Calculated properties

When InNaTe in Cmcm, orthorhombic is calculated with r2SCAN+rVV10, the E_above_hull is 7 meV per atom, the cohesion energy is 2.80 eV/atom, the ρ is 4.69 g/cm3 and the ΔE_f with SOC is -0.705 eV/atom.